Within HSE06, Ba1 F10 Sr1 Y2 (C2/m) is found to have a mean distance from Sr to its 6 nearest neighbours of 2.442 Å and a mean distance from Ba to its 6 nearest neighbours of 2.681 Å. Within LDA, the (101̄1) face of trigonal dilithium hexafluorozirconate (6.3 Å thick) is found to have an ionization potential of 10.03 eV. TaMn4Al3 (P4/mmm) was studied in r²SCAN, where its formation energy equals -0.23 eV/atom. Ba2 La1 Pd4 Sn3 (C222) was studied in PBEsol, where its density of states within about 0.4 eV of the Fermi level equals 0.621 states/eV per atom. Within LDA, Sc substituting for Zr in ZrTiF6 (R-3m) (1 in 4) is found to have a density of states within about 0.4 eV of the Fermi level of 0.479 states/eV per atom, a net spin moment of the cell of 0.000 μB and a largest spin moment on one atom of 1.289 μB. A neutral Ag vacancy in Mg6Ag2Ga (P-3m1) (36-atom cell) was studied in OFR2, where its density of states within about 0.4 eV of the Fermi level equals 0.312 states/eV per atom. Experimentally, GaP (F-43m) has a band gap of 2.26 eV (zinc blende, indirect). zinc blende gallium monophosphide (F4̄3m) was studied in HISS+SOC, where its calculated widest gap near the Fermi level equals 2.534 eV and its calculated gap between filled and empty levels equals 2.534 eV. Within SG4, Cu substituting for Nb in fergusonite YNbO4 (C2/c) (1 in 4) is found to have a substitution energy of 11.87 eV.